{"compound": "VW5B3", "space_group": "Cm", "method": "r2SCAN", "total magnetic moment per atom [μB/atom]": 0.00}
{"compound": "interface of CdSe with Zn0.3125Mg0.6875Se0.1875Te0.8125, (001) orientation, at the in-plane lattice constant of ZnTe", "method": "HSE06+SOC", "CBO (second layer − the first layer) [eV]": 1.37, "VBO (first layer − the second layer) [eV]": -0.266, "calculated energy gap of the first layer [eV]": 1.38, "calculated energy gap of the second layer [eV]": 2.48}
{"compound": "Y2O3", "space_group": "R-3c", "method": "G0W0 with spin-orbit coupling", "calculated bandgap [eV]": 6.59, "observed": "Y2O3 (Ia-3): band gap = 5.5 eV"}
{"compound": "Zr3Te", "space_group": "I-4", "system": "(121) surface plane", "method": "r2SCAN", "surface energy per unit area [J m⁻²]": 1.36}
{"compound": "Pmmn Cu3Al(100) on F-43m AlSb(111)A, fit 2", "method": "r2SCAN+rVV10", "remark": "this method failed a lab check: work of separation", "ideal work of separation [J m⁻²]": 1.34}
{"compound": "hexagonal GaN (11-20) on top of AlP (110)", "method": "r2SCAN+rVV10 with HSE06 band edges", "VBO (film − the substrate) [eV]": -0.997, "CBO (film − the substrate) [eV]": -0.0628}
{"compound": "Mo (100) deposited on TaC (100), fit 2", "method": "r2SCAN+rVV10", "ideal work of separation [J m⁻²]": 3.60, "shortest distance across the interface [Å]": 2.22, "CPD [eV]": 0.302}
{"compound": "InP (110) contacted by MoSi2", "method": "r2SCAN with HSE06 band edges", "remark": "this method failed a lab check: a barrier's change between two contacts on one III–V crystal; this method failed a lab check: a barrier's change between two nitrides or other such compounds on Si or Ge", "Schottky barrier Φn [eV]": 0.350, "Schottky barrier Φp [eV]": 0.986}
{"compound": "LiF (100) on top of tetragonal ZrO2 (001), fit 2", "method": "r2SCAN+rVV10 with HSE06 band edges", "VBO (film − the substrate) [eV]": -1.48, "CBO (film − the substrate) [eV]": 4.68}
{"compound": "Im-3m Fe(100) on Fm-3m Co2FeAl(100), fit 3", "method": "r2SCAN+rVV10", "shortest distance across the interface [Å]": 2.49}
{"compound": "HfTe3 (001) deposited on SnF4 (001)", "method": "r2SCAN+rVV10", "shortest distance across the interface [Å]": 3.22, "interface dipole potential step ΔV [eV]": -2.20}
{"compound": "a-AlBN2/GaN interface", "method": "r2SCAN with hybrid band edges", "remark": "a learned potential made the glass; this method failed a lab check: barrier for electrons", "CBO (insulator − the semiconductor) [eV]": 1.97}